Calculated properties

DFT-PBEsol gives the (100) surface of In4AlP4Sb [I-4m2] (4.2 Å film) a surface energy of 0.54 J/m². DFT-HSE06 gives a thin (010)-oriented layer of Zr$_2$ZnAl (about 8 Å thick (on the ordered crystal's own axes), with Mg for the outermost Al) a theoretical band gap of 0.00 eV. HISS gives the (100) face of Zr$_2$TiSi$_2$ [P4/mbm] (3.4 Å film) a theoretical band gap of 0.00 eV. SCAN+rVV10 gives FeIr$_3$ [Pm$\bar{3}$m] a density of states within about 0.4 eV of the Fermi level of 0.881 states/eV per atom, a spin polarisation near the Fermi level of 31.02 % and a largest spin moment on one atom of 3.133 μB. DFT-r2SCAN predicts that the (100) face of Pt$_5$Al [C2/m] (11.5 Å film) has a density of states within about 0.2 eV of the Fermi level of 0.764 states/eV per atom. DFT-HSE06 gives NaBa$_2$Sr$_2$Ta$_3$O$_{12}$ [Fmmm] a formation energy of -2.96 eV per atom. BLYP gives Cu-site Cd (CdCu) in Y$_2$CuTe [P2$_1$/m] (1 in 8) a density of states within about 0.4 eV of the Fermi level of 0.782 states/eV per atom. DFT-PBEsol gives neutral Ni on the Ge site (NiGe) in Mn$_2$Ni$_3$Ge [R$\bar{3}$m] (24-atom cell) a density of states within about 0.4 eV of the Fermi level of 0.761 states/eV per atom, a spin polarisation near the Fermi level of -20.67 %, a net spin moment of the cell of 33.95 μB and a largest spin moment on one atom of 3.619 μB. WC predicts that K$_2$NaYCl$_6$ [R$\bar{3}$] (remark: doubtful) has a hole mass (harmonic mean over directions) of 1.269 m_e. DFT-PBEsol gives a thin (100)-oriented layer of LaAu$_3$Al$_3$ (about 9 Å thick (on the ordered crystal's own axes), with Tl for the outermost Al) a density of states within about 0.2 eV of the Fermi level of 0.585 states/eV per atom. DFT-r2SCAN predicts that Ag$_2$Cu$_3$ [P4$_2$/m] has a density of states within about 0.4 eV of the Fermi level of 0.274 states/eV per atom. EAM (force field) gives TaWAu [P4/nmm] (remark: doubtful: it relaxed to a cell whose proportions differ from the given one's by over 8%; without LO-TO splitting) a highest zone-center phonon of 162 cm⁻¹. DFT-PBEsol gives Al-site Ge (GeAl) (10-fold site) in Hf$_2$TiRh$_2$NiAl$_3$ [Amm2] (1 in 9) a density of states within about 0.4 eV of the Fermi level of 0.492 states/eV per atom. DFT-HSE06 predicts that a neutral Sc vacancy (VSc) (site 3 of 3) in Sc$_5$PS$_4$ [Immm] (30-atom cell) has a density of states within about 0.4 eV of the Fermi level of 0.344 states/eV per atom. DFT-PBEsol predicts that a neutral O vacancy in Sr3Ta4O12 [Im-3] (38-atom cell) has a density of states within about 0.4 eV of the Fermi level of 0.201 states/eV per atom. PET-MAD-S 1.6+D3(BJ) (machine-learned potential) gives La2SeF2Cl2 [R-3m] a lowest optical phonon at the zone centre (negative if imaginary) of 53.20 cm⁻¹. r²SCAN+SOC gives the (100) face of CaCu$_2$As$_2$ [P4/nmm] (4.1 Å film) a theoretical band gap of 0.00 eV. DFT-HSE06 gives the (010) face of Cd$_4$ZnTe$_5$ [Cm] (9.0 Å film) a surface energy of 0.23 J/m². rev-vdW-DF2 predicts that neutral Se on the Te site (SeTe) (site 1 of 2) in Te$_3$Se$_4$ [C2/m] (35-atom cell) has a theoretical gap between filled and empty levels of 0.000 eV. DFT-r2SCAN predicts that neutral Co on the Ga site (CoGa) in Y$_2$Co$_2$Ga [P4/mbm] (30-atom cell) has a density of states within about 0.4 eV of the Fermi level of 0.784 states/eV per atom, a spin polarisation near the Fermi level of -33.53 %, a net spin moment of the cell of 13.8 μB and a largest spin moment on one atom of 2.029 μB. DFT-HSE06 gives the (100) surface of YbRu2Ge2 [I4/mmm] (8.4 Å film) a theoretical band gap of 0.00 eV. rVV10 gives the (101) face of SrNi$_2$Ge$_2$ [I4/mmm] (15.3 Å film) (remark: doubtful: it includes the strain energy of another functional's geometry) a surface energy of 1.07 J/m². DFT-r2SCAN gives Mo substituting for Ti in TiNi2ZnAl4 [I4/mmm] (1 in 4) a density of states within about 0.4 eV of the Fermi level of 0.330 states/eV per atom. DFT-HSE06 gives the (110) face of Bi$_2$OSF$_2$ [Pmc2$_1$] (6.9 Å film) a theoretical smallest direct gap of 3.518 eV. DFT-r2SCAN predicts that Cd substituting for In (site 1 of 2) in InBP2 [P3m1] (1 in 8) has a substitution energy of 0.01 eV. DFT-r2SCAN gives Y$_2$NiPdSi [Cm] a density of states within about 0.4 eV of the Fermi level of 0.623 states/eV per atom and an energy of mixing from Y2Ni2Si and Y2Pd2Si in the Immm structure of 0.961 meV/atom. vdW-DF2 predicts that the (111) face of Ni$_6$Zn$_2$C [Fm$\bar{3}$m] (16.6 Å film) (remark: doubtful: it includes the strain energy of another functional's geometry) has a surface energy of 1.35 J/m². DFT-PBEsol gives Zr$_8$C$_3$N$_5$ [Cm] a density of states within about 0.4 eV of the Fermi level of 0.260 states/eV per atom. BEEF-vdW predicts that the (110) surface of ScHfIrCo [F-43m] (6.7 Å film) has a magnetic moment of 0.02 μB per atom. DFT-r2SCAN predicts that La6SiP2Se3 [C2/m] has a lattice constant a of 18.93 Å, a lattice constant b of 4.323 Å and a lattice constant c of 8.692 Å. DFT-r2SCAN gives Y$_2$Ir$_3$NiAl$_4$ [P$\bar{4}$m2] a lattice constant a of 4.089 Å and a lattice constant c of 10.42 Å. DFT-r2SCAN gives S-site Se (SeS) (site 4 of 4) in RbIn$_5$S$_8$ [C2/m] (1 in 16) a substitution energy of 0.24 eV.